ZrO2:Sr (Pca2₁, 3.12% cation-site substitution, 1.56% of O sites vacant for charge balance), (111) layer biaxially strained by +3%, one Zr31SrO63 quasirandom cell, no configurational averaging | r2SCAN+rVV10 | Z*(Sr), mean 2.62 e | Z*(Zr), mean 5.34 e | Z*(O), mean -2.67 e
Sr-doped tetragonal (P42/nmc) Hf0.5Zr0.5O2 with Sr on 3.12% of cation sites and compensating vacancies on 1.56% of O sites, in-plane lattice fixed to the polar phase's (111) plane at -3% biaxial strain, most stable orientation of this phase, one Zr16Hf15SrO63 special quasirandom structure | r2SCAN+rVV10 (remark: the tetragonal cell is distorted, and is tetragonal only on average) | Z*(Sr), mean 2.56 e | Z*(Hf), mean 5.13 e | Z*(Zr), mean 5.21 e | Z*(O), mean -2.58 e
HfO2:Sr (Pca2₁, 3.12% cation-site substitution, 1.56% of O sites vacant for charge balance), (111) layer biaxially strained by -2%, one Hf31SrO63 quasirandom cell, no configurational averaging | r2SCAN+rVV10 | Z*(Sr), mean 2.67 e | Z*(Hf), mean 5.17 e | Z*(O), mean -2.59 e